Computed values

| Crystal | Symmetry | System | Method | Work function Φ [eV] |
|---|---|---|---|---|
| Ni₂B | Fm-3m | (111)-oriented surface, t_film = 8.3 Å | DFT-LDA | 5.02 |
| CaMg2Cu4 | I4/mcm | (101) surface, 11.1 Å film | EV93 | 3.23 |